We ran r2SCAN+rVV10 on hexafluoroacetylacetone (enol) adsorbed on hydroxylated monoclinic HfO2(-111), with 2.3 terminal OH, 2.3 bridging OH and 2.3 H2O per nm² (not dissociated, surface concentration 0.76E14 cm-2) (remark: at best metastable, as a reacted form is lower in r2SCAN+rVV10; a bond of the surface opens) and found that its shortest C-Hf bond length between adsorbate and surface is 2.57 Å, its shortest C-O bond length between adsorbate and surface is 1.39 Å, its min. d(H···O), H-bond with surface O-H as the donor is 1.64 Å, its largest adsorption-induced change in C-C bond length is 0.152 Å, its largest C-O bond length change upon adsorption is 0.103 Å and its largest C-F bond length change upon adsorption is 0.026 Å.